Computed values

| compound | space group | system | functional | result |
|---|---|---|---|---|
| NbWMoSi6 | Fmm2 | -0.8% biaxial strain in the (001) plane | PET-MAD-S 1.6 (machine-learned potential) | energy relative to the unstrained structure 2.645 meV per atom; average in-plane normal stress (+ tensile, − compressive) -3.985 GPa |
| Mn2PtNi5 | P4/mmm | - | DFT (PBEsol) | net magnetization 1.17 μ_B/atom |